B4 Fe1 Mn1 Re2 [Pm] was studied in DFT (PBEsol), where its energy of mixing from Mn3FeB4 and Re3FeB4 in the Pm structure equals -10.76 meV/atom, its Poisson's ratio (Hill average) equals 0.306, its longitudinal speed of sound in a polycrystal equals 6.551 km/s, its transverse speed of sound in a polycrystal equals 3.464 km/s and its elastic Debye temperature equals 555.4 K.